We ran PBEsol on TaRuGe (P-6m2) and found that its near-Fermi-level density of states (DOS, window half-width ≈ 0.2 eV) is 0.485 states/eV per atom, its average vF is 5.987 10⁵ m/s, its GH is 95.17 GPa, its VRH Young's modulus is 252.1 GPa, its c11 is 422.1 GPa and its c12 is 236.4 GPa.

We ran PBEsol on Sc3Co4Zn (R-3m) and found that its near-Fermi-level density of states (DOS, window half-width ≈ 0.2 eV) is 0.528 states/eV per atom.

When NbSnS2Se2 (P-3m1) (+1% biaxial strain in the (0001) plane, other dimensions held) is calculated with r2SCAN, the near-Fermi-level density of states (DOS, window half-width ≈ 0.2 eV) is 0.373 states/eV per atom.

We ran PBEsol on AuPbBi (P3m1) (+2% biaxial strain in the (0001) plane) and found that its near-Fermi-level density of states (DOS, window half-width ≈ 0.2 eV) is 0.436 states/eV per atom, its average vF is 8.812 10⁵ m/s and its half-trace of the in-plane stress tensor (compression negative) is 0.794 GPa.

When tricobalt nitride (Co3N) (P6322) (-1.5% biaxial strain in the (11-20) plane, other dimensions held) is calculated with r2SCAN, the near-Fermi-level density of states (DOS, window half-width ≈ 0.2 eV) is 0.900 states/eV per atom, the spin polarisation near the Fermi level is -62.43 % and the largest atomic spin magnetic moment is 1.257 μB.

We ran LDA on nickel disulfide (NiS2) (P-3m1) (remark: doubtful: it relaxed to a cell whose proportions differ from the given one's by over 8%) and found that its near-Fermi-level density of states (DOS, window half-width ≈ 0.2 eV) is 0.461 states/eV per atom and its average vF is 4.883 10⁵ m/s.

When MgCoCu2B (P4/mmm) is calculated with HSE06, the near-Fermi-level density of states (DOS, window half-width ≈ 0.2 eV) is 0.300 states/eV per atom.

We ran TM on Sc3CoMn2 (P4/mmm) and found that its near-Fermi-level density of states (DOS, window half-width ≈ 0.2 eV) is 0.996 states/eV per atom, its spin polarisation near the Fermi level is -56.76 % and its largest atomic spin magnetic moment is 2.486 μB.

When aluminum (Al) (Pm-3n) is calculated with WC, the near-Fermi-level density of states (DOS, window half-width ≈ 0.2 eV) is 0.395 states/eV per atom.

When Fe2Si (P-3m1) (-0.8% uniaxial strain along [0001]) is calculated with r2SCAN (remark: doubtful), the near-Fermi-level density of states (DOS, window half-width ≈ 0.2 eV) is 0.354 states/eV per atom, the spin polarisation near the Fermi level is 73.14 % and the largest atomic spin magnetic moment is 2.760 μB.

When Hf4C2AsS (P-6m2) (+1% uniaxial strain along [0001]) is calculated with SCAN+rVV10, the near-Fermi-level density of states (DOS, window half-width ≈ 0.2 eV) is 0.312 states/eV per atom.

We ran PBEsol on Zr6CuSn (Pm-3) (-1% uniaxial strain along [111]) and found that its near-Fermi-level density of states (DOS, window half-width ≈ 0.2 eV) is 0.677 states/eV per atom, its strain energy is 0.913 meV per atom and its uniaxial stress σ (positive in tension) is -1.244 GPa.

When Sc5Ag4In (P4/mmm) (+1.5% biaxial strain in the (001) plane) is calculated with TPSS, the near-Fermi-level density of states (DOS, window half-width ≈ 0.2 eV) is 0.906 states/eV per atom.

When NbCr2InB4 (Pmmm) (on the lattice of VCr2InB4) is calculated with r²SCAN+rVV10, the near-Fermi-level density of states (DOS, window half-width ≈ 0.2 eV) is 0.425 states/eV per atom.

When Rh2MnIn (P4/mmm) is calculated with PBEsol, the near-Fermi-level density of states (DOS, window half-width ≈ 0.2 eV) is 0.635 states/eV per atom, the average vF is 2.392 10⁵ m/s, the spin polarisation near the Fermi level is 71.51 %, the GH is 82.04 GPa, the VRH Young's modulus is 214.7 GPa and the c11 is 261.4 GPa.

We ran HSE06 on PuSn3 (Pm-3m) (remark: not the ground state) and found that its near-Fermi-level density of states (DOS, window half-width ≈ 0.2 eV) is 0.752 states/eV per atom, its spin polarisation near the Fermi level is 41.32 % and its largest atomic spin magnetic moment is 5.182 μB.

When Ba3GeAlSn2 (Imm2) is calculated with HSE06, the near-Fermi-level density of states (DOS, window half-width ≈ 0.2 eV) is 0.441 states/eV per atom, the GH is 22.06 GPa, the VRH Young's modulus is 54.06 GPa, the ν_VRH is 0.225, the polycrystalline longitudinal sound velocity is 3.499 km s⁻¹ and the S-wave velocity of the polycrystalline material is 2.084 km s⁻¹.

When Ti2CrIr2NiAl2 (P-4m2) (on the lattice of Ti2CrIr2NiGa2) is calculated with LDA, the near-Fermi-level density of states (DOS, window half-width ≈ 0.2 eV) is 0.573 states/eV per atom, the spin polarisation near the Fermi level is -30.81 %, the largest atomic spin magnetic moment is 1.089 μB, the E_MCA (positive: easy axis, negative: easy plane) is -0.056 meV per atom, the magneto-crystalline anisotropy energy (MAE) per volume (positive values favour an easy axis) is -0.683 MJ/m³ and the atomic orbital magnetic moment (most magnetic element) is 0.031 μB.

When ordered Sr0.5Ca0.5CuO2 (I4/mmm) is calculated with r2SCAN, the near-Fermi-level density of states (DOS, window half-width ≈ 0.2 eV) is 0.183 states/eV per atom.

When ScSbS (P4/nmm) (+1.5% uniaxial strain along [001]) is calculated with r2SCAN, the near-Fermi-level density of states (DOS, window half-width ≈ 0.2 eV) is 0.106 states/eV per atom, the strain energy is 2.122 meV per atom and the uniaxial stress σ (positive in tension) is 2.035 GPa.

We ran BEEF-vdW on CaLiGe (P63/mmc) (on the lattice of CaZnGe) and found that its near-Fermi-level density of states (DOS, window half-width ≈ 0.2 eV) is 0.944 states/eV per atom.

We ran WC on U2Nb (I4/mmm) and found that its near-Fermi-level density of states (DOS, window half-width ≈ 0.2 eV) is 2.320 states/eV per atom and its average vF is 2.051 10⁵ m/s.

We ran LDA on SnSi8C (R3m) (-1.6% uniaxial strain along [11-20]) and found that its near-Fermi-level density of states (DOS, window half-width ≈ 0.2 eV) is 0.116 states/eV per atom.

When RuPt4Zn (P4/mmm) is calculated with SOGGA11, the near-Fermi-level density of states (DOS, window half-width ≈ 0.2 eV) is 0.859 states/eV per atom.

When FeCu8 (I4/mmm) is calculated with PBEsol, the near-Fermi-level density of states (DOS, window half-width ≈ 0.2 eV) is 0.663 states/eV per atom, the spin polarisation near the Fermi level is -56.92 % and the largest atomic spin magnetic moment is 2.610 μB.

We ran HSE06 on Ta3Cr2Mo4 (P-3m1) (+1.5% uniaxial strain along [1-100]) and found that its near-Fermi-level density of states (DOS, window half-width ≈ 0.2 eV) is 0.477 states/eV per atom, its strain energy is 2.069 meV per atom and its uniaxial stress σ (positive in tension) is 2.622 GPa.

When HfMn2P2 (I4/mmm) is calculated with r2SCAN, the near-Fermi-level density of states (DOS, window half-width ≈ 0.2 eV) is 0.643 states/eV per atom.

When CaRu2BPb2 (P4/mmm) is calculated with MVS, the near-Fermi-level density of states (DOS, window half-width ≈ 0.2 eV) is 0.305 states/eV per atom.

When RhZn2Ga (P21/m) (-1% biaxial strain in the (001) plane) is calculated with r2SCAN, the near-Fermi-level density of states (DOS, window half-width ≈ 0.2 eV) is 0.361 states/eV per atom, the strain energy is 2.365 meV per atom and the half-trace of the in-plane stress tensor (compression negative) is -2.541 GPa.

We ran rev-vdW-DF2 on ordered Hf0.5Zr0.5VN2 (P3m1) and found that its near-Fermi-level density of states (DOS, window half-width ≈ 0.2 eV) is 0.561 states/eV per atom, its spin polarisation near the Fermi level is 8.60 % and its largest atomic spin magnetic moment is 0.760 μB.

We ran r2SCAN on RuCu3Al5 (I-4m2) (-2.4% uniaxial strain along [100]) and found that its near-Fermi-level density of states (DOS, window half-width ≈ 0.2 eV) is 0.444 states/eV per atom, its strain energy is 2.996 meV per atom and its uniaxial stress σ (positive in tension) is -2.140 GPa.

When Ti3NbCN3 (Amm2) is calculated with LAK, the near-Fermi-level density of states (DOS, window half-width ≈ 0.2 eV) is 0.339 states/eV per atom.